Q: What does r2SCAN+rVV10 give for the band of the scissor of CH2 bonded to two C (mixed with the antisymmetric deformation of CH3 bonded to O; antisymmetric deformation of CH3 bonded to C; 2 modes per cell) at the reacting site after the step O-H* + Si(nPr)(OMe)3 → O-Si(nPr)(OMe)2* + MeOH on α-cristobalite SiO2(101) with 4.9 single silanols per nm² (1.6 nm² cell) (remark: such values missed their lab check in r2SCAN+rVV10; the product may have lower forms)?
A: The harmonic wavenumber of the lowest mode in the band is 1486 cm⁻¹ and the harmonic frequency ω of the band's highest-frequency mode is 1493 cm⁻¹.